Computed values

LAK on r2SCAN geometries gives a Zn atom (bonded to 4 O at 1.90 to 2.01 Å) (the higher in coupling of 2 such) in amorphous InGaZnO$_{4}$ quenched at 270 K/ps (quenched, defect-free, sample ID 5) (remark: such values missed their lab check; a learned potential made the glass) a ⁶⁷Zn quadrupole coupling constant (C_Q) of 19.8 MHz.

HSE06 on r2SCAN geometries gives a Zn atom (bonded to 5 O; 3.89 Å from the defect) at an O vacancy holding two H (charge 0; as two H on metals; the missing O was bonded to 3 In; nearest metals In at 2.0 Å, In at 2.2 Å, In at 2.3 Å, Ga at 3.0 Å and Zn at 3.1 Å) in amorphous In-Ga-Zn oxide (In:Ga:Zn = 4:2:3) (remark: such values missed their lab check; a learned potential made the glass) a ⁶⁷Zn quadrupole coupling constant (C_Q) of -14.7 MHz.

r2SCAN meta-GGA gives a Zn atom (bonded to 4 O at 1.95 to 2.05 Å) in a-In–Ga–Zn–O with cation ratio In:Ga:Zn = 5:1:6 (quenched, defect-free, sample ID 1) (remark: such values missed their lab check; a learned potential made the glass) a ⁶⁷Zn quadrupole coupling constant (C_Q) of 21.1 MHz and a quadrupolar asymmetry parameter η$_{Q}$ of 0.43.

HSE06 on r2SCAN geometries gives a Zn atom (bonded to 4 O at 1.92 to 1.97 Å) in a-In–Ga–Zn–O with cation ratio In:Ga:Zn = 1:1:4 (quenched, defect-free, sample ID 1) (remark: such values missed their lab check; a learned potential made the glass) a ⁶⁷Zn quadrupole coupling constant (C_Q) of 15.2 MHz.

LAK on r2SCAN geometries predicts that a Zn atom (bonded to 4 O; to 3 O without the defect; 2.67 Å from the defect) at an O vacancy (charge +2; the missing O was bonded to 1 Ga and 2 Zn; nearest metals Zn at 2.3 Å, Zn at 2.6 Å, Zn at 2.7 Å, Zn at 2.7 Å and Ga at 3.1 Å) in amorphous oxide of Ga and Zn in the atomic ratio 1:5 (remark: such values missed their lab check; a learned potential made the glass; includes a lasting rearrangement of the glass) has a ⁶⁷Zn quadrupole coupling constant (C_Q) of 25.7 MHz.

HSE06 on r2SCAN geometries gives a Zn atom (bonded to 4 O; 3.86 Å from the defect) at an O vacancy holding two H (charge 0; as two H on metals; the missing O was bonded to 2 In and 2 Zn; nearest metals Zn at 2.1 Å, Zn at 2.2 Å, In at 2.2 Å, In at 2.5 Å and Zn at 3.5 Å) in amorphous In-Ga-Zn oxide (In:Ga:Zn = 1:1:2) (remark: such values missed their lab check; a learned potential made the glass) a ⁶⁷Zn quadrupole coupling constant (C_Q) of 11.4 MHz.

HSE06 on r2SCAN geometries gives a Zn atom (bonded to 4 O; 1.97 Å from the defect) at an O vacancy (charge +2; the missing O was bonded to 2 Ga and 1 Zn; nearest metals Ga at 1.8 Å, Zn at 2.0 Å, Ga at 2.7 Å, Zn at 3.0 Å and Zn at 3.5 Å) in a-In–Ga–Zn–O with cation ratio In:Ga:Zn = 1:3:6 (remark: such values missed their lab check; a learned potential made the glass; includes a lasting rearrangement of the glass) a ⁶⁷Zn quadrupole coupling constant (C_Q) of 37.5 MHz.

r2SCAN meta-GGA predicts that a Zn atom (bonded to 4 O at 1.92 to 2.12 Å) (the lower in coupling of 2 such) in amorphous oxide of In and Zn in the atomic ratio 1:5 (quenched, defect-free, sample ID 1) (remark: such values missed their lab check; a learned potential made the glass; the sign means little, as η is near 1) has a ⁶⁷Zn quadrupole coupling constant (C_Q) of -18.8 MHz and a quadrupolar asymmetry parameter η$_{Q}$ of 0.96.